DFT results

CsTlO2 (R-3m, no. 166), -0.75% biaxial strain in the (0001) plane by HSE06 => theoretical minimum vertical band gap 2.344 eV
WMo5Al2 (P-4m2, no. 115) by PBEsol => lowest ω_opt(Γ) (< 0 if imaginary) 142.5 cm^-1, ab-plane electron-phonon resistivity at 300 K 20.19 μΩ-cm, ρph(300 K) along c 22.13 μΩ-cm, EPC constant λ 0.314, average distance an electron travels between collisions at 300 K 7.271 nm
Na2LiInBr2Cl4 (P1), -0.8% uniaxial strain along [100] by PBEsol (remark: without LO-TO splitting) => highest Γ-point phonon frequency 275 cm^-1
Mg2LaSc3Zr2O2 (Fmmm, no. 69) by MACE-MPA-0 (machine-learned potential) => Hill-averaged shear modulus GH 50.76 GPa, polycrystalline Young's modulus (Hill) 130.1 GPa, max. Γ phonon freq. (computed cell) 390.9 cm^-1, ν_VRH 0.282, isotropic aggregate VP 6.085 km s⁻¹, transverse elastic wave velocity in the polycrystal 3.353 km s⁻¹
KClF6 (R-3, no. 148), +1.5% uniaxial strain along [11-20] by LDA => energy relative to the unstrained structure 0.349 meV/atom, uniaxial stress (tension positive) 0.551 GPa
RbK4CuO2Te (P4/mmm, no. 123) by r²SCAN+D4 => average volume per atom 29.3 Å3/atom
In2Ga3BP6 (Pmm2, no. 25) by HSE06 => theoretical band gap Eg 1.10 eV
ZrHf3N4 (I4/mmm, no. 139), on the lattice of ZrTi3N4 by r²SCAN => room-temperature resistivity 8.9 μΩ-cm
TaZn3 (Pm-3m) by r²SCAN => room-temperature resistivity 11.3 μΩ-cm
Mn2IrIn (F-43m, no. 216) by optB88-vdW (remark: not the ground state) => E_form 0.11 eV/atom
Au2GaAlO4 (Pnnm, no. 58) by r²SCAN => effective mass of electrons 0.47 m_0
LaNb2Ru3 (P4/mmm, no. 123) by HSE06 => theoretical band gap Eg 0.00 eV